an O vacancy with added 2 H near the interface of amorphous HfO2 on amorphous In2O3, 2.0 Å into the amorphous HfO2 from interface 1 | TASK (remark: one site in one model; shallow levels aren't counted; the passivant doesn't stay bonded at the defect) | charge state stable throughout the band gap of amorphous In2O3 4 e